First-principles data

Within r²SCAN+D3(BJ)-ATM+SOC, the Al(Sn) defect in rock-salt tin monophosphide (on 1 of 16 sublattice sites) (remark: doubtful: it includes the strain energy of another functional's geometry) is found to have a substitutional energy of -0.50 eV.
Cl substituting for S (5-fold site) in a sheet of Sb4S3Te3 (1 in 6) was studied in DFT (PBE), where its substitutional energy equals -0.28 eV.
The Ni(Ag) defect (next to 12 Ag) in cubic Li-Ag compound LiAg₇ in Fm3̄m, no. 225 (on 1 of 28 sublattice sites) was studied in DFT (PBEsol) (remark: doubtful: it includes the strain energy of another functional's geometry), where its substitutional energy equals 0.77 eV.
Within r2SCAN meta-GGA, the W(Nb) defect in trigonal NbMoCN in P3m1, no. 156 (on 1 of 9 sublattice sites) (remark: doubtful: it includes the strain energy of another functional's geometry) is found to have a substitutional energy of 0.74 eV.
The Sb(Se) defect in trigonal ordered GaTe₀.₂₅Se₀.₂₅S₀.₅ in P3m1, no. 156 (on 1 of 4 sublattice sites) was studied in optB88-vdW (remark: doubtful: it includes the strain energy of another functional's geometry), where its substitutional energy equals 1.96 eV.
Te substituting for S in Cd4Se3S in P-43m (1 in 4) was studied in PET-MAD-S 1.6+D3(BJ) (machine-learned potential), where its substitutional energy equals 0.67 eV.
Within PET-OMat-S (machine-learned potential), the Sb(Si) defect (site 1 of 2) in monoclinic ordered Ge₀.₂₅Si₀.₇₅O₂ in C2, no. 5 (on 1 of 12 sublattice sites) is found to have a substitutional energy of 6.35 eV.
The Ir(Ru) defect in tetragonal ruthenium nickel silicide RuNiSi₂ in P4/mmm, no. 123 (on 1 of 8 sublattice sites) was studied in DFT (PBEsol), where its substitutional energy equals 0.42 eV.
Within DFT (PBEsol), the As(Ge) defect (next to 4 Si) in trigonal ordered Si₀.₅Ge₀.₅ in P3̄m1, no. 164 (on 1 of 16 sublattice sites) is found to have a substitutional energy of 0.45 eV.
The Fe(Sn) defect in trigonal HfSnS₂Se₂ in P3m1, no. 156 (on 1 of 4 sublattice sites) was studied in DFT-LDA (remark: doubtful: it includes the strain energy of another functional's geometry), where its substitutional energy equals 0.56 eV.
Within PBE+D3(BJ), the S(N) defect (site 2 of 2) in β-silicon nitride in P6₃/m, no. 176 (on 1 of 24 sublattice sites) (remark: doubtful: it includes the strain energy of another functional's geometry) is found to have a substitutional energy of 5.52 eV.
The P(N) defect (site 5 of 6) in trigonal gallium aluminum nitride GaAl₂N₃ in P3m1, no. 156 (on 1 of 24 sublattice sites) was studied in DFT (PBE), where its substitutional energy equals 3.16 eV.
Within PET-OMat-S (machine-learned potential), the Hg(In) defect (6-fold site) in monoclinic indium gallium oxide InGaO₃ in Cm, no. 8 (on 1 of 6 sublattice sites) is found to have a substitutional energy of 4.61 eV.
The F(O) defect (site 2 of 3) in monoclinic magnesium metasilicate in C2/m, no. 12 (on 1 of 18 sublattice sites) was studied in SevenNet-0+D3(BJ) (machine-learned potential), where its substitutional energy equals 1.84 eV.
The As(Te) defect (site 4 of 6) in monoclinic BiSb₃Te₆ in Cm, no. 8 (on 1 of 18 sublattice sites) was studied in DFT-LDA (remark: doubtful: it includes the strain energy of another functional's geometry), where its substitutional energy equals 0.57 eV.
The B(C) defect in tetragonal Si₅C in I4̄m2, no. 119 (on 1 of 5 sublattice sites) was studied in DFT (PBEsol), where its substitutional energy equals -0.72 eV.
The Sr(Rb) defect in tetragonal rubidium zinc arsenide RbZn₄As₃ in P4/mmm, no. 123 (on 1 of 4 sublattice sites) was studied in TPSS (remark: doubtful: it includes the strain energy of another functional's geometry), where its substitutional energy equals -0.41 eV.
The Hf(Ta) defect in orthorhombic ordered Ta₀.₅Nb₀.₅N in Imm2, no. 44 (on 1 of 9 sublattice sites) was studied in DFT (PBE) (remark: doubtful), where its substitutional energy equals -0.39 eV.
Within r²SCAN+D3(BJ), the P(O) defect (site 1 of 6) in monoclinic ordered Ga₀.₅Al₁.₅O₃ in Cm, no. 8 (on 1 of 18 sublattice sites) (remark: doubtful: it includes the strain energy of another functional's geometry) is found to have a substitutional energy of 7.48 eV.
Within DFT (PBE), the O(N) defect (site 4 of 4) in alpha-germanium(IV) nitride (on 1 of 16 sublattice sites) (remark: doubtful: it includes the strain energy of another functional's geometry) is found to have a substitutional energy of -0.61 eV.
The Y(La) defect (12-fold site) in orthorhombic lanthanum dititanate in Cmc2₁, no. 36 (on 1 of 8 sublattice sites) was studied in DFT (PBE) (remark: doubtful: it includes the strain energy of another functional's geometry), where its substitutional energy equals -0.40 eV.
Within DFT (PBEsol), the Se(As) defect in orthorhombic In₂GaAsSb₂ in Pmn2₁, no. 31 (on 1 of 4 sublattice sites) is found to have a substitutional energy of -0.13 eV.
Within PET-OMat-S (machine-learned potential), the Sc(Ta) defect in rhombohedral hafnium tantalum tungsten carbide Hf₂TaWC₃ in R3m, no. 160 (on 1 of 4 sublattice sites) is found to have a substitutional energy of 0.16 eV.
Within r²SCAN+D3(BJ), Hf substituting for Sc (site 4 of 4) in Sc7InN8 in C2/m (1 in 21) (remark: doubtful) is found to have a substitutional energy of -0.08 eV.
Within DFT (PBE), the Cu(Li) defect in trigonal Li-Ag compound LiAg₂ in P3̄m1, no. 164 (on 1 of 9 sublattice sites) is found to have a substitutional energy of 0.44 eV.
Within WC, the La(Ca) defect in cotunnite-type calcium hydride (on 1 of 8 sublattice sites) (remark: doubtful: it includes the strain energy of another functional's geometry) is found to have a substitutional energy of 0.93 eV.
The Ta(Nb) defect in hexagonal niobium arsenide in P6̄m2, no. 187 (on 1 of 18 sublattice sites) was studied in PET-MAD-S 1.6 (machine-learned potential), where its substitutional energy equals 0.33 eV.
Within DFT (PBE), In substituting for Al (next to 9 Al and 5 Ru) in Ru2Al3 in I4/mmm (1 in 27) (remark: doubtful: it includes the strain energy of another functional's geometry) is found to have a substitutional energy of 1.97 eV.
As substituting for Si (site 6 of 8) in Hf2ZrTiSi8 in Pm (1 in 16) was studied in MACE-MPA-0 (machine-learned potential), where its substitutional energy equals 0.14 eV.
Te substituting for S (site 2 of 4) in NbW2SnS8 in P-6m2 (1 in 24) was studied in PET-MAD-S 1.6 (machine-learned potential) (remark: doubtful: it includes the strain energy of another functional's geometry), where its substitutional energy equals 1.18 eV.
C substituting for N (next to 3 Ge and 1 Si) in Ge3Si3N8 in R-3m (1 in 16) was studied in MACE-MPA-0 (machine-learned potential), where its substitutional energy equals 2.71 eV.
Within DFT (PBEsol), the As(Ge) defect (site 1 of 4) in triclinic SnGe₄Si₇ in P1, no. 1 (on 1 of 8 sublattice sites) (remark: doubtful: it includes the strain energy of another functional's geometry) is found to have a substitutional energy of 0.10 eV.